Calculated properties

compound	space group	system	method	magnetic moment on the Pd atom [μ_B]	shortest Pd-Ti interatomic distance [Å]
Ti (titanium)	P6_3/mmc	substitutional Pd impurity	r2SCAN	0	2.84